Computed values

HSE06 hybrid DFT gives the CuTa₂O₆ (100) surface in P1̄ (14.6 Å film) (remark: not the ground state) a mean distance to the nearest neighbour of 1.864 Å, a distance between the film's outermost nuclei of 13.09 Å and a shortest distance between two atoms of 1.792 Å.
r2SCAN meta-GGA gives the (110) surface of Zr3FeN in Cmcm (6.2 Å film) a work function of 2.9 eV.
r2SCAN meta-GGA gives VAu₃ in P4/nmm a volume of 17 Å³/atom.
rev-vdW-DF2 predicts that a neutral Te-on-Se antisite (site 2 of 3) in Hf4S3Se3Te2 in P1 (24-atom cell, from the pure elements) (remark: doubtful: it includes the strain energy of another functional's geometry) has a formation energy of 0.9 eV.
HSE06 hybrid DFT predicts that FeIr₂ in C2/m (remark: not the ground state) has a magnetic moment of 1.3 μB/atom.
HSE06 hybrid DFT predicts that the La₂STe₂ (010) surface in Cmc2₁ (8.8 Å film) has a mean distance to the nearest neighbour of 2.890 Å, a distance between the film's outermost nuclei of 7.042 Å and a shortest distance between two atoms of 2.649 Å.
HISS gives the MgZn₄S₄Te (112̄0) surface in R3m (3.9 Å film) a calculated smallest direct gap of 4.233 eV.
r2SCAN meta-GGA predicts that a neutral Cu vacancy in Ti5MoCu2 in I4/mmm (32-atom cell) has a largest shift of a host atom of 0.147 Å.
MACE-MPA-0 (machine-learned potential) predicts that In₂AlNAs₂ in I4̄m2 has an elastic constant C44 of 37.17 GPa, a Poisson's ratio (Hill average) of 0.332, a Vickers hardness (empirical estimate) of 4.468 GPa, a longitudinal speed of sound in a polycrystal of 4.745 km/s, a transverse speed of sound in a polycrystal of 2.382 km/s and an elastic Debye temperature of 282.5 K.
HSE06 hybrid DFT gives LuIrAl in P6̄2m a density of states within about 0.2 eV of the Fermi level of 0.457 states/eV per atom.
AM05 predicts that a neutral P vacancy in BaPdP in P213 (24-atom cell) has a density of states within about 0.4 eV of the Fermi level of 0.456 states/eV per atom.
DFT (PBEsol) gives the MoIr₅Al₄ (101) surface in P4/mmm (11.4 Å film) a density of states within about 0.2 eV of the Fermi level of 0.394 states/eV per atom.
r2SCAN+SOC predicts that the Ag₂HgI₄ (101) surface in I4̄2m (11.3 Å film) (remark: doubtful: it includes the strain energy of another functional's geometry) has a surface energy of 0.1 J/m2.
HSE03 predicts that the Sr₃Mg₂Au₃Sn (010) surface in Amm2 (13.5 Å film) has a density of states within about 0.2 eV of the Fermi level of 0.561 states/eV per atom.
PET-OMAD-S (machine-learned potential) predicts that Li substituting for Mo in A15 Mo3Al in Pm-3n (1 in 24) has a substitution energy of 1.8 eV.
In experiments on undoped SiC (6H, P63mc), the band gap is 3.0 eV (indirect). LAK predicts that a Be-on-Si substitution (BeSi) (site 1 of 5) in SiC in P3m1 (20% Be) has a calculated widest gap near the Fermi level of 1.433 eV and a calculated gap between filled and empty levels of 0.000 eV.